Within r2SCAN and r2SCAN+rVV10, Mg5TeSe4 (I-4m2) (remark: signs depend on the cell's orientation) is found to have a r13^el of 0.90 pm/V and a r51^el of 0.90 pm/V.

Within DFT (r2SCAN), B4C (Cm) (remark: signs depend on the cell's orientation) is found to have a r11^el of 0.14 pm/V, a r42^el of 0.02 pm/V, a r23^el of 0.02 pm/V, a r13^el of 0.02 pm/V, a r33^el of 0.23 pm/V and a r62^el of -0.02 pm/V.

CuAu-ordered AlAs2In (P-4m2) was studied in r2SCAN and r2SCAN+rVV10 (remark: signs depend on the cell's orientation), where its r51^el equals 2.30 pm/V and its r13^el equals 2.31 pm/V.

trigonal F6GeLi2 (P321) was studied in DFT (r2SCAN) (remark: signs depend on the cell's orientation), where its r11^el equals 0.01 pm/V and its r41^el equals 0.00 pm/V.

Within DFT (r2SCAN), 4H-SeZn (remark: signs depend on the cell's orientation) is found to have a r33^el of -2.49 pm/V, a r13^el of 1.15 pm/V and a r51^el of 1.14 pm/V.

orthorhombic AlO4Ta (Pnc2) was studied in DFT (r2SCAN) (remark: signs depend on the cell's orientation), where its r33^el equals 0.57 pm/V, its r51^el equals 0.08 pm/V, its r13^el equals 0.08 pm/V, its r42^el equals -0.34 pm/V and its r23^el equals -0.32 pm/V.

tetragonal AgCu2Se4Ta (P-42m) was studied in r2SCAN and r2SCAN+rVV10 (remark: signs depend on the cell's orientation), where its r41^el equals 0.64 pm/V and its r63^el equals 0.58 pm/V.

orthorhombic Au2GeS4Sr (I222) was studied in r2SCAN and r2SCAN+rVV10 (remark: signs depend on the cell's orientation), where its r41^el equals 1.31 pm/V, its r52^el equals 1.03 pm/V and its r63^el equals 1.14 pm/V.

Within DFT (r2SCAN), rhombohedral AlGaSe6Zn3 (R3) (remark: signs depend on the cell's orientation) is found to have a r33^el of -3.18 pm/V, a r51^el of 0.88 pm/V, a r13^el of 0.90 pm/V, a r22^el of -0.28 pm/V, a r41^el of 0.00 pm/V and a r11^el of -0.18 pm/V.

Within r2SCAN and r2SCAN+rVV10, tetragonal BeH4O4P2 (P41212) (remark: signs depend on the cell's orientation) is found to have a r41^el of 0.00 pm/V.

Within r2SCAN and r2SCAN+rVV10, triclinic C4H12BKO12Sr (P1) (remark: signs depend on the cell's orientation) is found to have a r33^el of -0.04 pm/V, a r13^el of -0.28 pm/V, a r22^el of 0.19 pm/V, a r43^el of -0.08 pm/V, a r12^el of 0.01 pm/V and a r41^el of 0.23 pm/V.

triclinic B2BaSe6Si (P1) was studied in DFT (r2SCAN) (remark: signs depend on the cell's orientation), where its r22^el equals 2.92 pm/V, its r11^el equals 1.88 pm/V, its r33^el equals 1.05 pm/V, its r13^el equals 0.88 pm/V, its r53^el equals -1.60 pm/V and its r31^el equals -1.52 pm/V.

Within DFT (r2SCAN), tetragonal O4SnZr (I-4m2) (remark: signs depend on the cell's orientation) is found to have a r51^el of 0.37 pm/V and a r13^el of 0.38 pm/V.

rhombohedral BiGaO3 (R3c) was studied in DFT (r2SCAN) (remark: signs depend on the cell's orientation), where its r51^el equals 1.01 pm/V, its r33^el equals 0.46 pm/V, its r13^el equals 0.96 pm/V and its r22^el equals 0.45 pm/V.

tetragonal Ag2AlGaTe4 (I-4) was studied in r2SCAN and r2SCAN+rVV10 (remark: signs depend on the cell's orientation), where its r41^el equals -5.14 pm/V, its r63^el equals -5.12 pm/V, its r13^el equals 0.62 pm/V and its r51^el equals 0.62 pm/V.

Within DFT (r2SCAN), cubic AlHfIrMg (F-43m) (remark: signs depend on the cell's orientation) is found to have a r41^el of 0.25 pm/V.

Within r2SCAN and r2SCAN+rVV10, PtP2S6 (C2) (remark: signs depend on the cell's orientation) is found to have a r61^el of -2.86 pm/V, a r12^el of -2.89 pm/V, a r22^el of 2.54 pm/V, a r32^el of -0.71 pm/V, a r43^el of -0.37 pm/V and a r41^el of -0.10 pm/V.

Within DFT (r2SCAN), half-Heusler FeSbTa (remark: signs depend on the cell's orientation) is found to have a r41^el of -0.84 pm/V.

Within DFT (r2SCAN), tetragonal LaO2SSc (P4mm) (remark: signs depend on the cell's orientation) is found to have a r33^el of -3.57 pm/V, a r51^el of 1.44 pm/V and a r13^el of 1.40 pm/V.

Within r2SCAN and r2SCAN+rVV10, orthorhombic Mg4STe3 (Pmm2) (remark: signs depend on the cell's orientation) is found to have a r13^el of -1.26 pm/V, a r51^el of -1.26 pm/V, a r42^el of 1.15 pm/V, a r23^el of 1.15 pm/V and a r33^el of -0.03 pm/V.

monoclinic CaLaMgNbO6 (Cm) was studied in DFT (r2SCAN) (remark: signs depend on the cell's orientation), where its r62^el equals -0.57 pm/V, its r42^el equals -0.29 pm/V, its r21^el equals -0.58 pm/V, its r33^el equals 0.46 pm/V, its r23^el equals -0.29 pm/V and its r51^el equals -0.41 pm/V.

Within DFT (r2SCAN), hexagonal CCaFKO3 (P-6m2) (remark: signs depend on the cell's orientation) is found to have a r22^el of -1.56 pm/V.

rhombohedral Mg2MoO6Zn (R3) was studied in DFT (r2SCAN) (remark: signs depend on the cell's orientation), where its r33^el equals 0.27 pm/V, its r13^el equals -1.66 pm/V, its r51^el equals -1.95 pm/V, its r11^el equals 0.33 pm/V, its r22^el equals -0.69 pm/V and its r41^el equals 0.00 pm/V.

trigonal BaO2Zn (P3121) was studied in DFT (r2SCAN) (remark: signs depend on the cell's orientation), where its r11^el equals -1.26 pm/V and its r41^el equals 0.00 pm/V.